First-principles data

orthorhombic RaPdO2 (Cmcm), N(O), 1-in-16 replacement by mBEEF → net spin magnetization integrated over the cell 1.001 μB, maximum local spin moment 0.500 μB